Computed values

According to rev-vdW-DF2, the reaction Co(cyclo[C(CHCH3)CHCHCHCH])(EtCp)* → Co(EtCp)* + cyclo[C(CHCH3)CHCHCHCH]* on Co(0001) (remark: this method puts whole depositions too far uphill; an adsorbate's ring lies on the surface, and has nearly left its metal) has a ΔE of reaction with adsorbates at infinite separation of -0.55 eV.
At the ωB97M-V//ωB97X-D3(BJ) level, the vapor-phase exchange reaction [Ir(acac)(CO)2] + AlH(CH3)2 → IrH(CO)2 + [Al(acac)(CH3)2] (acac: acetylacetonate) shows an Eckart transmission coefficient for the highest-energy transition state at 100 °C of 1, an Eckart transmission coefficient for the highest-energy transition state at 200 °C of 1, an Eckart transmission coefficient for the highest-energy transition state at 300 °C of 1 and an Eckart transmission coefficient for the highest-energy transition state at 400 °C of 1.
At the rev-vdW-DF2 level, CH3 adsorbed on Ru/Si-terminated CsCl-type RuSi(110) precovered with 14.4 Si per nm² (0.97 nm² of surface per periodic cell) (remark: the surface itself rearranges; the layer rearranges into a higher form than its reference, and a lower one may exist) shows a closest C(ads)–Si(surf) contact of 1.90 Å and a C–H bond distance in the adsorbate of 1.10 Å.
According to r2SCAN ΔSCF on r2SCAN+rVV10 geometries, a C atom (bonded to 2 H, O and C) of intact adsorbed EtOH on unfunctionalized (10-10) face of ZnO in the wurtzite structure (coverage 0.75 × 10¹⁴ cm⁻²) (remark: not checked against measurements) has a core-level C 1s binding-energy shift relative to C bonded to 2 H, O and C in gaseous EtOH of -0.31 eV, an initial-state part of the C 1s shift (relative to C bonded to 2 H, O and C in gaseous EtOH) of 1.05 eV and a final-state (screening) part of the C 1s shift (relative to C bonded to 2 H, O and C in gaseous EtOH) of -1.36 eV.
According to PBEsol, the band of the Ir-F stretch of F bonded to Ir (one mode per cell) at the reacting site before the step F* + SiF3* → SiF4 (earlier: SiF4 dissociates at its bond to F) on bare Ir(111) (1.0 nm² cell) has an average length of the bonds undergoing the stretching vibration of 1.946 Å.
At the HSE06 on r2SCAN geometries level, a Zn atom (with a share of the trapped electrons; neighbours O at 1.95, 1.99 and 2.04 Å; nearest metal Zn at 2.41 Å; 1.83 Å from the defect) at an O vacancy holding one H (charge -1; as H on metal; the missing O was bonded to 4 Zn; nearest metals Zn at 1.6 Å, Zn at 1.8 Å, Zn at 1.8 Å, Zn at 2.5 Å and Zn at 3.4 Å) in non-crystalline Ga-Zn oxide of metal composition Ga:Zn = 1:5 (remark: such values missed their lab check; a learned potential made the glass; metals trap two of the electrons, and in HSE06 such forms are almost never as stable as charge +1) shows a ⁶⁷Zn C_Q of 13.3 MHz and an EFG asymmetry parameter η of 0.16.
At the PBEsol + non-self-consistent spin-orbit coupling on rescaled r2SCAN geometries level, a freestanding 3.11-nm-thick (0001)-oriented thin film of Al3Pt2 (P-3m1, #164) (30 atomic layers, Al termination top and bottom, bulk-truncated d_12(Al–Pt) = 0.97 Å) shows a N(E_F) of 0.202 states/(eV atom).
According to HSE06 on r2SCAN+rVV10 geometries, calcium- and hafnium-codoped wurtzite GaN, with 8.33% and 8.33% of cation sites occupied, respectively ((0001) thin film, in-plane biaxial strain -2%, one Ga40Ca4Hf4N48 quasirandom supercell, homogeneous ferroelectric switching along the path through the planar h-BN-like configuration) has a theoretical bandgap energy (at the transition state) of 2.81 eV.
According to PBEsol on HSE06 geometries, the aluminum–nitrogen complex (Al_Zr–N_O) in ordered Hf0.5Zr0.5O2 (Pc, #7) (polar orthorhombic phase, Hf and Zr in alternate (001) planes, charge +1, spin 1/2, on the O site with 1 Hf and 2 Zr at a mean 2.11 Å, about C1 symmetry, nucleus: Hf with 7 O at 2.05 to 2.27 Å, 3.06 Å from the atom with the most spin) has a spin density integrated over the atom's Voronoi cell of 0.011 electrons.
At the HSE06 level, the N_O substitutional defect near the SiO2/Al0.25Ga0.75N interface, polar-face model (2.1 Å into amorphous SiO2 from interface 2 (N face, (000-1), of Al0.25Ga0.75N against SiO2), site bonded to 1 Ga + 1 Si) (remark: one site in one model; this method missed its lab check) shows a vertical transition level relative to the valence band maximum of Al0.25Ga0.75N, q = +2 → +1 of 2.17 eV, a Franck-Condon shift in the final state of the +2 → +1 charge transition of 1.31 eV, a vertical transition level relative to the valence band maximum of Al0.25Ga0.75N, q = +1 → +2 of -0.02 eV, a Franck-Condon shift in the final state of the +1 → +2 charge transition of 0.87 eV and a 1D configuration coordinate offset ΔQ, charge states +2/+1 of 2.6 amu^½ Å.
According to r2SCAN+rVV10, the reaction AlMe3 → AlMe2* + Me* (dissociative adsorption) on clean RuO2(110) (cell cross-section 1.18 nm² parallel to the surface) (remark: this method missed its lab check on barriers; no saddle was found; r2SCAN+rVV10's magnetism here may be an artefact) has an E_a from the start of the path of 0.00 eV.
At the PBEsol level, cleavage through a sheet of interstitial H in the (110) plane of Fe (Im-3m) (4.55 H per nm² or 1 per 4 primitive cells of the plane, neutral cell, cut between atomic planes 1.97 Å apart) shows a decohesion stress at 2.2 Å opening without atomic relaxation of 5.71 GPa.
At the HSE06//r2SCAN+rVV10 level, restructured bare β-Si3N4(0001) after 2 N → 3 O substitution at 5.3 nm⁻² (simulation cell with a 1.50 nm² cross-section parallel to the surface) (remark: a rebuilt layer, which a real surface needn't reach; the slab may be too thin) shows a ΔE_vac vs. the unmodified surface (referenced to the potential deep in the slab) of 0.36 eV.
According to HSE06 ΔSCF on r2SCAN geometries, a Zn atom (with a share of the trapped electrons; neighbours O at 1.96, 2.07 and 2.26 Å; nearest metal Zn at 2.45 Å; 1.64 Å from the defect) at an O vacancy (charge 0; the missing O was bonded to 4 Zn; nearest metals Zn at 1.6 Å, Zn at 1.8 Å, Zn at 1.8 Å, Zn at 2.9 Å and Zn at 3.1 Å) in amorphous In-Ga-Zn oxide (In:Ga:Zn = 1:3:6) (remark: not checked against measurements; a learned potential made the glass) has a Zn 2p binding energy relative to the average for zinc in the defect-free film of 0.40 eV.
According to RPBE//rev-vdW-DF2, Rh(CH2CHCH2)3(a) → Rh(CH2CHCH2)2(a) + CH2CHCH2(a) on hydrogen-precovered rhodium (111) at 5.1 H nm⁻² (1.57 nm² of surface per periodic cell) (remark: DFT didn't follow the whole path) has a saddle-point energy with respect to the gaseous reactant of 0.29 eV.
According to r2SCAN, InGaZnO4 (space group R3m) doped with 1.4×10²¹ cm⁻³ P on 11.1% of the Ga sites (Ga and Zn ordered into separate layers, periodic C_1h impurity centers in the neutral charge state, lattice vectors from r2SCAN before doping, SOC off) (remark: the same calculation in HSE06 missed its lab check; another form is close in energy, and other methods may prefer it) has a Fermi energy measured from the top of the valence band of 3.532 eV, an energy upshift ΔE of the fundamental absorption edge of 1.790 eV, an electron effective mass from the plasma frequency of 0.647 m0 and an unscreened free-carrier plasma energy of 2.41 eV.